Simulation summary

SrNi2Ge2 (I4/mmm, tetragonal), (1 0 5) slab, spin-restricted by GGA-PBEsol => surface energy γ 1.08 J/m²
ThB2C (R-3m, rhombohedral), (01-12) slab by r2SCAN meta-GGA => surface energy γ 1.68 J/m²
Zr2TiSi (P4_2/n, tetragonal), (1 0 0) slab by r2SCAN meta-GGA => surface energy γ 1.86 J/m²
wurtzite BeS (P6_3mc, hexagonal), (11-20) slab by r²SCAN+rVV10 => surface energy γ 0.79 J/m²
SnSiO4 (I4_1md, tetragonal), (3 2 1) slab by r2SCAN meta-GGA => surface energy γ 1.01 J/m²
HfZr2Ge (P42/n), (110) surface by r2SCAN meta-GGA => surface energy γ 1.79 J/m²
Hf2Sn (P6_3/mmc, hexagonal), (11-20) slab by r2SCAN meta-GGA => surface energy γ 1.37 J/m²
Cs7Ca2H11 (C2/m, monoclinic), (1 0 -1) slab by r²SCAN+rVV10 => surface energy γ 0.20 J/m²
TlNb2S4 (R-3m, rhombohedral), (0001) slab by r²SCAN+rVV10 => surface energy γ 0.21 J/m²
KAuIn2SeS3 (P3m1, trigonal), (01-11) slab by r²SCAN+rVV10 => surface energy γ 0.44 J/m²
HfZr2C3 (P-3m1), (10-12) surface by r2SCAN meta-GGA => surface energy γ 1.77 J/m²
Rb2GdScO4 (P2/m), (111) surface by r²SCAN+rVV10 => surface energy γ 0.61 J/m²